Calculated properties

According to HSE06, KRb2Ag3O6 (P2/m) has a calculated band gap of 2.37 eV.